DFT results

HISS predicts that oxygen vacancy (V_O) close to the interface between amorphous ZrO2 and amorphous Al2O3 (a-ZrO2 side, 1.8 Å from interface 1, site with 4 Zr nearest neighbors) (remark: one site in one model; shallow levels aren't counted; a lower structure may be missing) has a stable charge state at the a-ZrO2 VBM of 2 e and a stable charge state at the CBM of amorphous ZrO2 of 0.00 e.